Simulation summary

Within rev-vdW-DF2, Al(CH3CH(CH2)CH3)3 adsorbed on Al/Ir-terminated IrAl(110) is found to have a shortest interfacial Al–Ir bond, adsorbate Al to surface Ir of 2.67 Å, a shortest interfacial H–Ir bond, adsorbate H to surface Ir of 1.94 Å, a longest aluminum-carbon bond length in the adsorbate of 2.05 Å, a max. C-C bond length (adsorbate) of 1.54 Å and a longest carbon-hydrogen bond length in the adsorbate of 1.20 Å.